{"formula": "H interstitial in an amorphous In-Ga mixed oxide (In:Ga = 1:1 by moles of metal)", "case": "charge -1, as a hydroxyl whose O is bonded to Ga at 1.92 Å, In at 2.17 Å, with the next O 2.43 Å from H", "xc": "DFT-r2SCAN", "remark": "a learned potential made the glass; this method's wavenumbers just missed their lab check", "harmonic ν(O-H) [cm-1]": 3613, "R_O-H [angstrom]": 0.974, "Bader charge of the hydrogen atom [e]": 0.59}
{"formula": "hydrogen interstitial (H_i) in a-In-Ga-Zn-O with In:Ga:Zn = 2:2:1", "case": "charge -1, as a hydroxyl whose O is bonded to In at 2.22 Å, Ga at 2.26 Å, In at 2.35 Å, with the next O 2.04 Å from H", "xc": "DFT-r2SCAN", "remark": "a learned potential made the glass; this method's wavenumbers just missed their lab check", "harmonic ν(O-H) [cm-1]": 3637, "R_O-H [angstrom]": 0.971, "Bader charge of the hydrogen atom [e]": 0.59}
{"formula": "hydrogen interstitial (H_i) in a-In-Ga-Zn-O with In:Ga:Zn = 4:1:1", "case": "charge +1, as a hydroxyl whose O is bonded to In at 2.13 Å, In at 2.25 Å, In at 2.53 Å, with the next O 1.96 Å from H", "xc": "DFT-r2SCAN", "remark": "a learned potential made the glass; this method's wavenumbers just missed their lab check", "harmonic ν(O-H) [cm-1]": 3517, "R_O-H [angstrom]": 0.978, "Bader charge of the hydrogen atom [e]": 0.59}
{"formula": "H interstitial in an amorphous Ga-Zn mixed oxide (Ga:Zn = 5:1 by moles of metal)", "case": "charge -1, as a hydroxyl whose O is bonded to Ga at 1.92 Å, Ga at 2.17 Å, with the next O 2.01 Å from H", "xc": "DFT-r2SCAN", "remark": "a learned potential made the glass; this method's wavenumbers just missed their lab check", "harmonic ν(O-H) [cm-1]": 3559, "R_O-H [angstrom]": 0.974, "Bader charge of the hydrogen atom [e]": 0.59}